{"formula": "BiCu6O8", "sg": "R-3", "xc": "r²SCAN", "ΔE_f [eV atom⁻¹]": -0.70}
{"formula": "Be2SiTa3 (031)", "sg": "Fddd, No. 70", "xc": "r²SCAN", "surface energy σ [J/m^2]": 2.90}